Simulation summary

When hexagonal molybdenum phosphide ([11-20], [0001] shear strain component = +1.2%) is calculated with r²SCAN, the lowest Γ-point phonon frequency excluding acoustic modes (imaginary reported as negative) is 392.1 cm-1.